Computed values

r2SCAN run on a-InZnO (In:Zn = 1:1), Zn atom (with a share of the trapped electrons; neighbours O at 1.97, 1.97 and 2.03 Å; nearest metal Zn at 2.77 Å; 1.75 Å from the defect) at an O vacancy with one H 2.3 Å away (charge -1; as H on metal; the missing O was bonded to 1 In and 3 Zn; the metals nearest to the vacant site are In at 1.5 Å, Zn at 1.7 Å, Zn at 1.9 Å, Zn at 2.4 Å and Zn at 3.4 Å) (remark: such values missed their lab check; a learned potential made the glass; it may ionize in a larger cell; metals trap two of the electrons, and in HSE06 such forms are almost never as stable as charge +1) finished: ⁶⁷Zn quadrupole coupling constant (C_Q) = -14.8 MHz, EFG tensor asymmetry = 0.28
HSE06 ΔSCF on r²SCAN+rVV10 geometries run on hydroxylated α-Al2O3(0001), with 15.3 bridging OH per nm², O atom (in a molecule with no bond to the surface; bonded to C and Hf; one of 4 alike) of intact adsorbed Hf(OtBu)4, coverage 0.73 per nm² (remark: not checked against measurements) finished: core-level O 1s binding-energy shift (relative to O bonded to C and Hf in gaseous Hf(OtBu)4) = -0.58 eV
ωB97M-V/SMD//B3LYP-D4 with 12 explicit outer waters and a learned potential's vibrations run on aqueous conversion of [Sn(C2H3N3)2(H2O)3]²⁺ (square pyramidal, singlet, ligand bound by 2 ring N, protonated at ring N ×2) to [Sn(C2H3N3)2(H2O)2]²⁺ (seesaw, singlet, ligand bound by 2 ring N, protonated at ring N ×2), balanced by liquid water; ligand, in any protonation state: 1,2,4-triazole (remark: not checked against measurements; unsure by about 10 kJ/mol) finished: ΔG°(25 °C) = 18.0 kJ/mol
PBEsol on HSE06 geometries run on ferroelectric orthorhombic HfO₂, Va_O-Zr_Hf pair, charge -1, spin 1/2, on the O site with 4 Hf at a mean 2.18 Å, about C1 symmetry, nucleus: Hf with 6 O at 2.04 to 2.22 Å, 3.36 Å from the atom with the most spin (remark: the electron may be partly the host's own) finished: atomic spin population (Voronoi partitioning) = 0.094 electrons
rev-vdW-DF2 run on interstitial B in the Rh(100) subsurface, B coverage of 1.7 atoms/nm², most favorable site at most 2.15 Å beneath the surface finished: ν_min(B) (lowest of 3 modes, fixed host) = 594 cm⁻¹, second lowest of the three B normal-mode frequencies in a rigid host = 622 cm⁻¹, B vibrational frequency (highest of three modes, frozen lattice) = 623 cm⁻¹
r²SCAN+rVV10//rev-vdW-DF2 run on acac dissociation from adsorbed AlH₂(acac) on Al-terminated NiAl(100), acac: acetylacetonate (remark: the same calculation in rev-vdW-DF2 missed its lab check; a bond is so stretched that an adsorbate may be little more than its pieces) finished: activation energy (Ea) relative to the adsorbed reactant state = 1.03 eV
rev-vdW-DF2//r²SCAN+rVV10 run on unpassivated MgO(100) surface, reaction NH3 → NH2* + H* (dissociative adsorption), in-plane supercell area 1.41 nm² (remark: not checked against measurements) finished: E_ads before reaction (negative = bound) = -0.57 eV
r²SCAN with a full core hole run on a-InZnO (In:Zn = 1:2), O atom (of a hydroxyl; neighbours Zn at 2.05 Å (which has 4 O), Zn at 2.10 Å (5 O), In at 2.30 Å (6 O); H at 0.969 Å; 0.97 Å from the defect) at interstitial H (charge +1; as a hydroxyl; nearest metals Zn at 2.4 Å, Zn at 2.5 Å, Zn at 2.6 Å, Zn at 2.7 Å and In at 2.7 Å), 1 eV line broadening, absolute energy scale set by the measured peak of ZnO (remark: such values missed their lab check; a learned potential made the glass) finished: E_onset (O K-edge, σ = 0.25 Mb) = 533.13 eV, spectral centroid Ec of the oxygen K-edge absorption in the range 528 to 548 eV = 539.34 eV, position of the 1st of 3 absorption peaks at the O K edge = 534.9 eV, E_peak (O K-edge XAS, 2nd of 3 peaks) = 539.3 eV, oxygen K-edge NEXAFS peak position (3rd peak out of 3) = 543.9 eV
optB88-vdW//rev-vdW-DF2 run on decomposition of surface-bound RuCl₂(CO)₃ to surface-bound RuCl(CO)₃ and Cl on Ru(0001) with 3.9 coadsorbed C₂H₅ per nm², slab cell with a surface area of 1.02 nm² (remark: the same calculation in rev-vdW-DF2 missed its lab check on clean surfaces' barriers; the saddle has no imaginary mode on a rigid slab; the layer rearranges into a higher form than its reference, and a lower one may exist) finished: activation energy (Ea) relative to the adsorbed reactant state = 0.32 eV, ETS relative to the gas-phase reactant = -4.03 eV, ΔEa,app (covered − clean), with gas-phase reference states = 0.69 eV
LAK on r²SCAN geometries run on amorphous In-Ga-Zn oxide (In:Ga:Zn = 2:1:3), In atom (bonded to 5 O and 1 H; to 5 O without the defect; 1.88 Å from the defect) at interstitial H (charge -1; as H on metal; nearest metals Zn at 1.9 Å, In at 1.9 Å, Zn at 2.1 Å, Zn at 2.2 Å and In at 3.4 Å) (remark: such values missed their lab check, which had only other elements; a learned potential made the glass; usually not the lowest form at this charge; includes a lasting rearrangement of the glass) finished: ¹¹⁵In nuclear quadrupole coupling constant (C_Q) = 234 MHz
PBEsol ΔSCF on r²SCAN+rVV10 geometries run on beta-Si₃N₄ (0001) (clean surface), F atom (bonded to Si; the higher in binding energy of 2 such) of intact adsorbed SiF4, θ = 0.67 nm⁻² (remark: its lab check passed, but had no case like this; the surface is metastable, as it has a lower form; partly dissociated, with a bond stretched by over 18%; at best metastable, as a reacted form is lower) finished: F 1s binding energy (referenced to the vacuum level of the adsorbate-free surface, calibrated to one measured line) = 693.26 eV
r2SCAN run on F on O's site in amorphous In-Ga-Zn oxide (In:Ga:Zn = 1:4:1), at an O site originally bonded to Ga at 1.82 Å, Ga at 1.83 Å, Zn at 2.02 Å (remark: a learned potential made the glass; not checked against measurements; one site in one model; it settled at another place or with other bonds; includes a lasting rearrangement of the glass) finished: Fermi level, counted upwards from the conduction band minimum, at which the ion takes two electrons and parts into a neutral O vacancy and a distant ion (charge +1) = 0.43 eV
TASK run on interstitial carbon close to the interface of Al₂O₃ with the (0001) face of 4H-SiC, 0.7 Å into the amorphous Al2O3 from interface 1, the Si face, (0001), of 4H-SiC against Al2O3, bonded to 1 C + 3 Si at charge +2, bonded to 4 Si at charge -2 (remark: one site in one model; a metastable level in HSE06; includes a wider rearrangement of the stack; the defect moves or rebonds away from this site; not converged with the cell's size; the same calculation in HSE06 missed its lab check) finished: 0/-1 CTL referenced to the 4H-SiC VBM = 1.41 eV, -1/-2 CTL referenced to the 4H-SiC VBM = 0.69 eV
r²SCAN+rVV10 run on W_5 supported on CH₃-passivated Si(111), every top-layer Si atom capped by a single CH₃, minimum-energy configuration found, non-reacted with the surface (remark: this method missed its lab check; the intact adatom is only metastable; rests on an intact structure that is metastable against reacting with the surface) finished: −E_form per atom of the adsorbed cluster, relative to isolated adatoms (positive = stable) = 3.84 eV
rev-vdW-DF2 run on SiH4 adsorbed on Si-terminated C54-TiSi2(111) precovered with 6.6 I per nm², 1.36 nm² cell (remark: the surface itself rearranges; an adsorbed state may be short-lived) finished: net atoms-in-molecules (AIM) charge of the adsorbate = -0.01 e, adsorption-induced work function shift Δφ = -0.02 eV, highest harmonic vibrational frequency of the adsorbate = 2181 cm⁻¹
HISS run on tetragonal GeO₂, point defect Ru_Ge, total spin moment of 2 μB in the 0 charge state and 1 μB in the -1 charge state (remark: such values missed their lab check) finished: luminescence band width at 0 K for capture of an electron by the defect with charge 0 = 0.61 eV, PL band width W(0 K) for hole capture by the -1 state = 0.61 eV